B at the [1-210](10-12) STGB in hcp Ru (tilt axis [1-210], boundary plane (10-12)), area per solute atom of 0.69 nm² by r2SCAN (remark: this method missed its lab check) => E<sub>seg</sub> at the most stable segregation site, relative to an interstitial site in bulk Ru (negative if bound) -0.96 eV